First-principles data

Formula & Symmetry & Theory & CBM effective mass [m0] \\
\hline
cubic Ce-Pt-Bi compound CePtBi & F-43m & r2SCAN+rVV10 & 0.19 \\
monoclinic thallium molybdenum fluoride TlMoF6 & C2/m & r2SCAN+U & 16.00 \\
InIrCl6 & C2 & r2SCAN+rVV10 & 2.60 \\
Na8Mn4O11 & P1 & r2SCAN+U & 8.50 \\
rhombohedral calcium dicarbide (CaC2) & R-3m & r2SCAN meta-GGA & 0.82 \\
triclinic C13H14F2N6O2 & P-1 & r2SCAN+rVV10 & 4.20 \\
cubic cesium protactinium uranium sulfide Cs4Pa3US12 & Im-3m & r2SCAN+rVV10 & 7.60 \\
monoclinic thallium lead lanthanum selenide TlPb2LaSe4 & P2/m & r2SCAN+rVV10 & 0.54 \\
monoclinic potassium manganese chromium selenide K2MnCr2Se6 & C2/m & r2SCAN+rVV10 & 1.10 \\
triclinic La5C2I9 & P-1 & r2SCAN+rVV10 & 3.10 \\
tetragonal cesium fluoride CsF2 & I4/mmm & r2SCAN meta-GGA & 29.00 \\
NiTiMoO6 & P42nm & r2SCAN+U & 2.20 \\
monoclinic sodium titanium vanadium oxide Na2TiV2O6 & C2/m & r2SCAN+U & 2.70 \\
rhombohedral PmCuPBr & R-3m & r2SCAN+rVV10 & 0.73 \\
triclinic C17H15ClO3S & P-1 & r2SCAN+rVV10 & 6.40 \\
monoclinic rubidium calcium hafnium telluride Rb2CaHfTe4 & P2/m & r2SCAN+rVV10 & 0.49 \\
K3CeAc2S6 & C2/m & r2SCAN+rVV10 & 13.00 \\
orthorhombic bismuth titanium oxide Bi2TiO5 & Pnma & r2SCAN meta-GGA & 1.30 \\
monoclinic barium tin sulfide Ba2Sn3S8 & C2/m & r2SCAN+rVV10 & 0.37 \\
orthorhombic ordered Rb0.5Li0.5LaS2 & Cmcm & r2SCAN+rVV10 & 0.78 \\
tetragonal Sr4SbSe2Cl & I4/mmm & r2SCAN+rVV10 & 0.39 \\
monoclinic C6H20Cl4N4 & C2/m & r2SCAN+rVV10 & 4.60 \\
calcite-type iron(III) borate & R-3c & r2SCAN+U & 14.00 \\
rhombohedral thallium barium beryllium fluoride Tl2BaBe2F8 & R-3m & r2SCAN+rVV10 & 1.00 \\